Simulation summary

According to r2SCAN+rVV10, one Re atom on substrate-free monolayer 1H-MoSe₂ with one vacant Mo site (remark: this method missed its lab check) has an energy relative to bulk Re (at its deepest site) of -4.19 eV and an energy relative to an adatom on the pristine sheet (at its deepest site) of -10.83 eV.